Calculated properties

Crystal, Space group, Method, Result
YSc3Al8, P3m1, r²SCAN, Y 4d orbital occupancy per atom 2.3; barycentre of the filled part of the Y 4d band referenced to the Fermi energy -1.95 eV; Sc 3d orbital occupancy per atom 1.9; barycentre of the filled part of the Sc 3d band referenced to the Fermi energy -1.39 eV; Al 3p orbital occupancy per atom 2.3; barycentre of the filled part of the Al 3p band referenced to the Fermi energy -3.32 eV
BiBa4Te2Br, "I4/mmm, No. 139", r2SCAN+rVV10, Te 5s orbital occupancy per atom 1.9; band center ε_5s − E_VBM of occupied Te states -10.52 eV; Te 5p orbital occupancy per atom 5.4; band center ε_5p − E_VBM of occupied Te states -2.24 eV; Br 4p orbital occupancy per atom 5.8; band center ε_4p − E_VBM of occupied Br states -4.76 eV
Ca2NiZn2, Ibam, r²SCAN, Ni 3d orbital occupancy per atom 9.1; barycentre of the filled part of the Ni 3d band referenced to the Fermi energy -1.82 eV; Zn 3d orbital occupancy per atom 10; barycentre of the filled part of the Zn 3d band referenced to the Fermi energy -7.32 eV
PuCs2B2O7, "C2/c, No. 15", r2SCAN+U, B 2p orbital occupancy per atom 1.1; band center ε_2p − E_VBM of occupied B states -4.25 eV; O 2p orbital occupancy per atom 4.7; band center ε_2p − E_VBM of occupied O states -2.56 eV
intermetallic La3MnPd12, "P4/mmm, No. 123", r²SCAN, Pd 4d orbital occupancy per atom 9.3; barycentre of the filled part of the Pd 4d band referenced to the Fermi energy -2.58 eV
hexagonal Gd2O2S, -, r²SCAN, Gd 5d orbital occupancy per atom 1.4; band center ε_5d − E_VBM of occupied Gd states -2.78 eV; Gd 4f orbital occupancy per atom 7.1; band center ε_4f − E_VBM of occupied Gd states -3.06 eV; O 2p orbital occupancy per atom 4.8; band center ε_2p − E_VBM of occupied O states -2.52 eV
Ca2SnS (calcium tin sulfide), "R-3m, No. 166", r2SCAN+rVV10, Sn 5s orbital occupancy per atom 1.8; barycentre of the filled part of the Sn 5s band referenced to the Fermi energy -6.82 eV; Sn 5p orbital occupancy per atom 3.4; barycentre of the filled part of the Sn 5p band referenced to the Fermi energy -1.46 eV; S 3p orbital occupancy per atom 5.4; barycentre of the filled part of the S 3p band referenced to the Fermi energy -3.93 eV
C16H18N4O4, "P-1, No. 2", r2SCAN+rVV10, C 2p orbital occupancy per atom 2.7; band center ε_2p − E_VBM of occupied C states -4.82 eV; H 1s orbital occupancy per atom 0.7; band center ε_1s − E_VBM of occupied H states -5.28 eV; O 2p orbital occupancy per atom 4.7; band center ε_2p − E_VBM of occupied O states -3.30 eV
intermetallic FeNi5Pd2, "I4/mmm, No. 139", r²SCAN, Fe 3d orbital occupancy per atom 6.6; barycentre of the filled part of the Fe 3d band referenced to the Fermi energy -3.59 eV; Ni 3d orbital occupancy per atom 8.8; barycentre of the filled part of the Ni 3d band referenced to the Fermi energy -2.14 eV; Pd 4d orbital occupancy per atom 9.3; barycentre of the filled part of the Pd 4d band referenced to the Fermi energy -3.25 eV
intermetallic Y5SnBi4, "I4/m, No. 87", r2SCAN+rVV10, Y 4d orbital occupancy per atom 1.9; Sn 5s orbital occupancy per atom 1.4; barycentre of the filled part of the Sn 5s band referenced to the Fermi energy -6.72 eV; Sn 5p orbital occupancy per atom 3.2; barycentre of the filled part of the Sn 5p band referenced to the Fermi energy -1.08 eV; Bi 6s orbital occupancy per atom 1.6
SrPdP2O8, "P-3, No. 147", r²SCAN, Pd 4d orbital occupancy per atom 7.8; band center ε_4d − E_VBM of occupied Pd states -3.57 eV; P 3p orbital occupancy per atom 1.1; band center ε_3p − E_VBM of occupied P states -5.00 eV; O 2p orbital occupancy per atom 5.0; band center ε_2p − E_VBM of occupied O states -2.88 eV
intermetallic LaYGa3, "Cmcm, No. 63", r²SCAN, Ga 4s orbital occupancy per atom 1.0; barycentre of the filled part of the Ga 4s band referenced to the Fermi energy -6.44 eV; Ga 4p orbital occupancy per atom 2.3; barycentre of the filled part of the Ga 4p band referenced to the Fermi energy -2.10 eV
Bi2PbSe2S2, "R-3m, No. 166", r2SCAN+rVV10, Se 4p orbital occupancy per atom 4.4; band center ε_4p − E_VBM of occupied Se states -2.44 eV; S 3p orbital occupancy per atom 4.7; band center ε_3p − E_VBM of occupied S states -2.69 eV
intermetallic Mg5Ga4Sn, "P4/mmm, No. 123", r²SCAN, Sn 5p orbital occupancy per atom 3.2; barycentre of the filled part of the Sn 5p band referenced to the Fermi energy -3.38 eV
CsPrSe2O8, "P-3, No. 147", r²SCAN, O 2p orbital occupancy per atom 4.9; band center ε_2p − E_VBM of occupied O states -1.79 eV
BaThS3, Pnma, r2SCAN+rVV10, Ba 5p orbital occupancy per atom 6.0; band center ε_5p − E_VBM of occupied Ba states -11.78 eV; Th 6d orbital occupancy per atom 2.2; Th 5f orbital occupancy per atom 0.6; band center ε_5f − E_VBM of occupied Th states -1.27 eV; S 3p orbital occupancy per atom 4.9
intermetallic BaNiGa4, "Pmma, No. 51", r²SCAN, Ba 5p orbital occupancy per atom 5.9; barycentre of the filled part of the Ba 5p band referenced to the Fermi energy -13.87 eV; Ni 3d orbital occupancy per atom 8.9; barycentre of the filled part of the Ni 3d band referenced to the Fermi energy -2.35 eV; Ga 4s orbital occupancy per atom 1.2; barycentre of the filled part of the Ga 4s band referenced to the Fermi energy -6.09 eV
Ca3ReO6, P21/c, r²SCAN, Re 5d orbital occupancy per atom 4.0; band center ε_5d − E_VBM of occupied Re states -6.26 eV; O 2p orbital occupancy per atom 5.1; band center ε_2p − E_VBM of occupied O states -4.32 eV
BiSb2Te4, "R-3m, No. 166", r2SCAN+rVV10, Sb 5p orbital occupancy per atom 2.9; barycentre of the filled part of the Sb 5p band referenced to the Fermi energy -4.11 eV; Te 5s orbital occupancy per atom 1.9; barycentre of the filled part of the Te 5s band referenced to the Fermi energy -11.82 eV; Te 5p orbital occupancy per atom 4.2; barycentre of the filled part of the Te 5p band referenced to the Fermi energy -3.39 eV
Ba4AsPO, "Cmcm, No. 63", r2SCAN+rVV10, Ba 5p orbital occupancy per atom 5.9; band center ε_5p − E_VBM of occupied Ba states -13.12 eV; As 4s orbital occupancy per atom 1.8; band center ε_4s − E_VBM of occupied As states -8.80 eV; As 4p orbital occupancy per atom 4.9; band center ε_4p − E_VBM of occupied As states -0.84 eV
TaNiRhZn, F-43m, r²SCAN, Ta 5d orbital occupancy per atom 4.1; barycentre of the filled part of the Ta 5d band referenced to the Fermi energy -3.27 eV; Ni 3d orbital occupancy per atom 8.8; barycentre of the filled part of the Ni 3d band referenced to the Fermi energy -2.58 eV; Rh 4d orbital occupancy per atom 8.4; barycentre of the filled part of the Rh 4d band referenced to the Fermi energy -3.48 eV
C2H4Li2N2O6S, "P2_1/c, No. 14", r2SCAN+rVV10, C 2p orbital occupancy per atom 2.0; band center ε_2p − E_VBM of occupied C states -6.14 eV; O 2p orbital occupancy per atom 4.9; band center ε_2p − E_VBM of occupied O states -3.38 eV; N 2p orbital occupancy per atom 4.0; band center ε_2p − E_VBM of occupied N states -3.37 eV
La8CuSn2, C2/m, r²SCAN, La 5d orbital occupancy per atom 2.3; barycentre of the filled part of the La 5d band referenced to the Fermi energy -1.30 eV; La 4f orbital occupancy per atom 0.1; barycentre of the filled part of the La 4f band referenced to the Fermi energy -1.00 eV; Cu 3d orbital occupancy per atom 9.6; barycentre of the filled part of the Cu 3d band referenced to the Fermi energy -3.24 eV
intermetallic La5MgIn3, "P6_3/mcm, No. 193", r²SCAN, La 5d orbital occupancy per atom 2.2; barycentre of the filled part of the La 5d band referenced to the Fermi energy -1.30 eV; La 4f orbital occupancy per atom 0.1; barycentre of the filled part of the La 4f band referenced to the Fermi energy -0.80 eV; In 5s orbital occupancy per atom 1.2; barycentre of the filled part of the In 5s band referenced to the Fermi energy -5.20 eV